DFT results

## D022 NbNi₃ (100), 7.2 Å film
GGA-PBEsol results
near-Fermi-level density of states (DOS, window half-width ≈ 0.2 eV): 1.014 states/eV per atom

## TaSTe (001) (I-4m2, tetragonal), 10.4 Å film
vdW-DF2 results
near-Fermi-level density of states (DOS, window half-width ≈ 0.2 eV): 0.325 states/eV per atom

## RuO₂ (P4₂/mnm, tetragonal)
RPBE results
near-Fermi-level density of states (DOS, window half-width ≈ 0.2 eV): 0.558 states/eV per atom

## ZrTiSe₄ (P2/m, monoclinic)
DFT-LDA results
near-Fermi-level density of states (DOS, window half-width ≈ 0.2 eV): 0.231 states/eV per atom

## NaMoO₂ (11-20) (R-3m, rhombohedral), 7.1 Å film
GGA-PBEsol results
near-Fermi-level density of states (DOS, window half-width ≈ 0.2 eV): 0.238 states/eV per atom

## 2H-Ag (0001), 7.2 Å film
WC results
remark: doubtful
near-Fermi-level density of states (DOS, window half-width ≈ 0.2 eV): 0.307 states/eV per atom

## ε-Cu₃Sn (100) (Pmmn, orthorhombic), 6.4 Å film
r2SCAN meta-GGA results
near-Fermi-level density of states (DOS, window half-width ≈ 0.2 eV): 0.374 states/eV per atom

## fcc La (110) (Fm-3m, cubic), 10.9 Å film
RPBE results
near-Fermi-level density of states (DOS, window half-width ≈ 0.2 eV): 1.389 states/eV per atom

## In₄Sn (010) (C2/m, monoclinic), 5.3 Å film
DFT-LDA results
near-Fermi-level density of states (DOS, window half-width ≈ 0.2 eV): 0.523 states/eV per atom

## rock-salt CeS (110), 16.1 Å film
GGA-PBE results
remark: doubtful
near-Fermi-level density of states (DOS, window half-width ≈ 0.2 eV): 3.120 states/eV per atom

## δ′-NbN (10-10) (P6₃/mmc, hexagonal), 5.1 Å film
GGA-PBEsol results
near-Fermi-level density of states (DOS, window half-width ≈ 0.2 eV): 0.797 states/eV per atom

## Ta₆C₂N (11-20) (P312, trigonal), 8.1 Å film
r2SCAN meta-GGA results
near-Fermi-level density of states (DOS, window half-width ≈ 0.2 eV): 0.546 states/eV per atom